We ran LAK on Cs2AgLaCl6 (space group Fm-3m) (remark: doubtful: it includes the strain energy of another functional's geometry) and found that its ΔEf is -2.28 eV atom⁻¹.